gaseous GeClI3⁻, doublet, anion of: chlorotriiodogermane by ωB97X-D3(BJ) → least positive Hirshfeld spin population of any iodine atom 0.24, highest Hirshfeld-partitioned spin population at a single I center 0.26